HSE06 on r²SCAN geometries gives an O atom (bonded to 3 In; 3.19 Å from the defect) at interstitial H (charge -1; as a hydroxyl; nearest metals In at 2.6 Å, In at 2.7 Å, In at 2.8 Å, In at 2.8 Å and Zn at 3.1 Å) in In-Ga-Zn oxide (amorphous, 4:2:3 metal atomic ratio) (remark: such values missed their lab check; a learned potential made the glass; it may ionize in a larger cell; metals trap two of the electrons, and in HSE06 such forms are almost never as stable as charge +1; includes a lasting rearrangement of the glass; the sign means little, as η is near 1) a ¹⁷O quadrupolar coupling constant C_Q of 4.08 MHz.